DFT results

When Ru_Fe (6-fold site) in Fe₃O₄ [I4₁/amd] (1 in 12) is calculated with r2SCAN meta-GGA, the D(E) averaged from about 0.4 eV below to about 0.4 eV above EF is 0.461 states/eV per atom, the DOS spin polarization near EF is -97.94 %, the net μ_spin per cell is 52 μ_B and the maximum site-projected spin moment is 3.955 μ_B.